{"compound": "atomic O adsorbed on bare monoclinic ZrO2(-111)", "system": "areal density of adsorbates: 0.75 nm⁻²", "method": "r²SCAN+rVV10", "shortest O_ads–Zr_surf bond distance [Å]": 2.21, "shortest adsorbate O–surface O bond length [Å]": 1.48}